Simulation summary

wurtzite AlN (P63mc), W on Al's site, charge +1, spin 1, about C3v symmetry, nucleus: N with 4 Al at 1.86 to 1.90 Å, 4.23 Å from the atom with the most spin, mean of 6 alike / r²SCAN on HSE06 geometries (remark: in a test radical the isotropic part was over 25% off the all-electron value) / ¹⁴N isotropic hyperfine coupling constant: 0.58 MHz / dipolar hyperfine coupling T of ¹⁴N (A∥ = A_iso + 2T): 0.11 MHz